Calculated properties

formula & symmetry & system & theory & result \\
\hline
O3-sodium titanium disulfide & R3̄m & neutral titanium vacancy (V_Ti), simulation box of 28 atoms & r2SCAN & average DOS within approximately ±0.4 eV of the Fermi level 0.381 states/eV per atom \\
Pd₂Ni₃ & Pm & - & HISS & calculated E_g 0.00 eV \\
Ta₅Pd & P4/mmm & neutral hydrogen interstitial (Hᵢ), relative to the pure elements, supercell of 24 atoms & r2SCAN & E_form -0.32 eV \\
PbB2Se4 & I422 & (100) surface, 7.4 Å film & PBEsol & EA 3.88 eV \\